First-principles data

We ran HSE06 on TaV2C2 (Immm, #71) and found that its wavenumber of the lowest-lying optical phonon at the Brillouin zone centre (negative if imaginary) is 144.1 cm^-1.